Q: What does DFT (r2SCAN) give for Ti12AlSi5C6 [P-62m]?
A: The formation energy is -0.88 eV/atom.

Q: What does HSE06+D3 give for CSe [Pnma] (P = 1 GPa)?
A: The lattice constant b is 6.533 Å, the density is 2.827 g/cm³, the mean distance to the nearest neighbour is 1.658 Å, the shortest distance from Se to its first shell of neighbours is 1.658 Å, the longest distance from Se to its first shell of neighbours is 1.658 Å and the change in volume is -19.11 %.

Q: What does DFT (r2SCAN) give for boron phosphide [P63/mmc] (under biaxial strain of +1.5% in the (0001) plane)?
A: The hole mass (harmonic mean over directions) is 0.392 m_e.

Task: estimate the PET-OMat-S (machine-learned potential) result for CsRb2Ag3BiSb [R3m].
Answer: volume 37.1 Å³/atom

Task: estimate the HSEsol result for C4H6N4O3Se2 [P-1].
Answer: calculated smallest direct gap 4.171 eV

Q: What does MVS give for Fe9O10 [P-1] (remark: not the ground state)?
A: The net magnetic moment is 2.00 μB/atom.

Task: estimate the DFT (r2SCAN) result for Cd6Ni [R-3].
Answer: density of states within about 0.2 eV of the Fermi level 0.321 states/eV per atom, shear modulus (Hill average) 6.76 GPa, Young's modulus (Hill average) 19.69 GPa, elastic constant C11 93.21 GPa, elastic constant C12 71.08 GPa and elastic constant C13 62.18 GPa

Q: What does hybrid DFT (HSE06) give for BaIrPtO6 [P312] (under biaxial strain of +1% in the (0001) plane)?
A: The net magnetic moment is 0.33 μB/atom.

Q: What does rev-vdW-DF2 give for GaAl6BN8 [P3m1]?
A: The mean electron effective mass is 0.34 m_e.

Task: estimate the DFT (r2SCAN) result for RbSnTe2 [I4/mcm].
Answer: density of states within about 0.2 eV of the Fermi level 0.320 states/eV per atom

Q: What does TPSSh give for Mg2SiSe4 [P-3m1]?
A: The calculated smallest direct gap is 2.176 eV and the median energy of the optical transitions is 6.884 eV.

Q: What does r²SCAN+rVV10 give for TaCoNi [Cmcm]?
A: The density of states within about 0.2 eV of the Fermi level is 0.710 states/eV per atom.

Q: What does DFT-LDA give for Hf6NiGa2 [P-62m] (-1% uniaxial strain along [0001])?
A: The density of states within about 0.2 eV of the Fermi level is 1.055 states/eV per atom.

Task: estimate the SevenNet-0 (machine-learned potential) result for Co5NiCu [I4mm].
Answer: volume 11.1 Å³/atom

Task: estimate the DFT (PBEsol) result for La6FeCoSn2 [I4mm] (uniaxial strain ∥ [100]: -2%).
Answer: lattice constant c 10.46 Å, density 7.118 g/cm³, mean distance to the nearest neighbour 2.772 Å, shortest distance from Co to its first shell of neighbours 2.589 Å, longest distance from Co to its first shell of neighbours 2.627 Å and mean transverse strain 0.547 %

Q: What does hybrid DFT (HSE06) give for RbCrSe2O8 [P-3]?
A: The calculated band gap is 4.76 eV.